r²SCAN gives AsInO3 (#62) an electronic dielectric permittivity εel (r2SCAN meta-GGA) of 4.68.
r2SCAN+D4 gives ordered GeTe0.25S0.75 (#2) a shear modulus G of 16 GPa and a Young's modulus of 41 GPa.
r²SCAN predicts that lanthanum hafnium oxide (La2Hf2O7) (#14) has a compression modulus of 88 GPa.
r2SCAN+rVV10 predicts that the (331) surface plane of Sc-Os-Au compound Sc2OsAu (#225) has a surface energy σ of 1.92 J/m2.
r²SCAN gives the (110) surface plane of lanthanum arsenide (La3As4) (#220) (remark: perhaps lowered by a distortion) a surface energy σ of 0.49 J/m2.
r2SCAN+rVV10 predicts that the (100) surface plane of La-Nd-Sn compound La3Nd2Sn4 (#14) has a surface energy σ of 1.04 J/m2.
r²SCAN predicts that the (01-15) surface plane of Hf-Co-Cu compound Hf3Co8Cu (#160) has a surface energy σ of 2.53 J/m2.
r²SCAN gives the (021) surface plane of La-Pd-Al compound La2Pd2Al (#15) a vacuum work function of 3.19 eV.
r²SCAN gives Ge3Lu8NiO20 (#1) a volumetric mass density of 7.79 g/cm^3, a ΔE vs. competing phases of 74 meV per atom and a cohesive energy per atom of 6.35 eV per atom.
r2SCAN+rVV10 predicts that the neutral point defect V_{Te} in potassium lead telluride (K2Pb2Te3) (#62) has a change in total cell magnetization due to one vacancy of 0.00 μ_B.
r²SCAN gives the Sc-Ga compound Sc5Ga3 (#193) a volume per atom of 21.0 Å³/atom.
HSE06 predicts that Zn2Te3O8 (C2/c) has a total magnetic moment per atom of 0.00 μ_B/atom.
r²SCAN gives MgNi2Pt9 (P4/mmm) a volume per atom of 14.6 Å³/atom.
r²SCAN gives chalcopyrite AgInSe2(211) surface (#122) a surface energy σ of 0.44 J/m2.
r²SCAN predicts that CaAg7Cd4Ge4S16 (P1) has a compression modulus of 50 GPa.
GGA-PBEsol gives the Sr-Pt-Zn compound Sr3Pt2Zn (#62) a compression modulus of 44 GPa.